According to r²SCAN, triclinic TlGaCl3F3 in #1 has a mass density of 4.753 g/cm^3, a nearest-neighbor distance averaged over all atoms of 2.129 Å, a unit-cell parameter a of 5.446 Å, a lattice parameter b of 5.901 Å, a unit cell dimension c of 6.024 Å and a mean shortest distance from F to any other atom of 1.855 Å.
According to GGA-PBEsol, Ca4Nb2Se9 in P63/m has a mass density of 4.295 g/cm^3, a nearest-neighbor distance averaged over all atoms of 2.613 Å, a unit-cell parameter a of 7.019 Å, a unit cell dimension c of 19.16 Å and a d_avg (Se site to first-shell neighbours) of 2.725 Å.
According to r2SCAN+D3(BJ), trigonal InGeBiS in #156 has a mass density of 6.155 g/cm^3, a nearest-neighbor distance averaged over all atoms of 2.618 Å, a unit-cell parameter a of 4.097 Å, a unit cell dimension c of 7.954 Å and a ⟨dNN⟩ (Bi site, 3-fold coordination) of 2.704 Å.
According to r2SCAN+rVV10, rhombohedral Si2Se3 in #166 has a mass density of 4.711 g/cm^3, a nearest-neighbor distance averaged over all atoms of 2.511 Å, a unit-cell parameter a of 3.607 Å, a unit cell dimension c of 27.50 Å and a ⟨dNN⟩ (Si site, 6-fold coordination) of 2.559 Å.
According to r²SCAN, triclinic AgZnInTe2Se in #1 has a mass density of 5.724 g/cm^3, a nearest-neighbor distance averaged over all atoms of 2.582 Å, a unit-cell parameter a of 7.588 Å, a lattice parameter b of 7.607 Å, a unit cell dimension c of 7.658 Å and an average distance d_avg from Te to the 4 nearest atoms of 2.743 Å.
At the r²SCAN level, La3Ag in P4/mmm shows a mass density of 6.830 g/cm^3, a nearest-neighbor distance averaged over all atoms of 3.389 Å, a unit-cell parameter a of 3.803 Å, a unit cell dimension c of 8.818 Å and a ⟨dNN⟩ (Ag site, 8-fold coordination) of 3.293 Å.
At the r²SCAN level, orthorhombic ordered Hf0.25Zr0.75Pt2 in #71 shows a mass density of 16.01 g/cm^3, a nearest-neighbor distance averaged over all atoms of 2.796 Å, a unit-cell parameter a of 4.905 Å, a lattice parameter b of 8.681 Å, a unit cell dimension c of 9.808 Å and a ⟨dNN⟩ (Pt site, 10-fold coordination) of 2.863 Å.
At the r²SCAN level, hexagonal SrCu2Al9 in #191 shows a mass density of 3.487 g/cm^3, a nearest-neighbor distance averaged over all atoms of 2.559 Å, a unit-cell parameter a of 8.017 Å, a unit cell dimension c of 3.915 Å and a ⟨dNN⟩ (Cu site, 9-fold coordination) of 2.509 Å.